Simulation summary

Task: estimate the optB88-vdW result for Mo6IrPt [P4/mmm].
Answer: density of states within about 0.2 eV of the Fermi level 0.937 states/eV per atom

Task: estimate the HSEsol result for NbSr2O4 [No. 139] (+1% uniaxial strain along [110]).
Answer: density of states within about 0.2 eV of the Fermi level 0.270 states/eV per atom, energy relative to the unstrained cell 0.543 meV/atom and uniaxial stress, positive in tension 1.216 GPa